Compound; Space group; Functional; Neel temperature [K]; Mean-field ordering temperature [K]; Curie–Weiss temperature [K]; Magnon bandwidth [meV]; max. magnon speed [km s⁻¹]
FeMoO4F; C2/c; r2SCAN; 95; 340; -353; 39; 22